DFT results

PET-OMat-S (machine-learned potential) predicts that CeLiBi (F-43m) has an energy of formation of -0.40 eV/atom. rev-vdW-DF2 predicts that Ag2TeO3 (silver tellurite) (#28) has an energy of formation of -0.61 eV/atom. PET-OMat-S (machine-learned potential) gives Sn2Sr3Ba3S2 (#115) an energy of formation of -1.03 eV/atom. PBE gives Ba3Ti2SnO9 (Cmmm) (remark: doubtful: it includes the strain energy of another functional's geometry) an energy of formation of -2.72 eV/atom. PBE predicts that Zr2SrBaO6 (#160) (remark: doubtful: it includes the strain energy of another functional's geometry) has an energy of formation of -3.24 eV/atom. PBEsol gives Al2S3 (aluminum sulfide) (#9) an energy of formation of -1.06 eV/atom. Experimentally, Al2S3 (P61) has a formation enthalpy of -172.9 kcal/mol (298 K, combustion microbomb calorimetry). PET-OMAD-S (machine-learned potential) gives Al2ScYN4 (#123) an energy of formation of -1.34 eV/atom. PBEsol gives InAuMn2 (#123) an energy of formation of 0.12 eV/atom.